Simulation summary

Task: estimate the HSE06 hybrid DFT result for a V_O carrying 2 extra F atoms near the SiO2/GaN(1-100) heterointerface (0.7 Å into the amorphous SiO2 from interface 1) (remark: one site in one model; not checked against measurements).
Answer: binding energy (positive if bound) relative to 2 separate atoms of interstitial F 3.2 Å into the amorphous SiO2 (Fermi level at the VBM of GaN) 7.85 eV, binding energy (positive if bound) relative to 2 separate atoms of interstitial F 3.2 Å into the amorphous SiO2 (Fermi level at mid-gap of GaN) 5.14 eV and binding energy (positive if bound) relative to 2 separate atoms of interstitial F 3.2 Å into the amorphous SiO2 (Fermi level at the CBM of GaN) 1.93 eV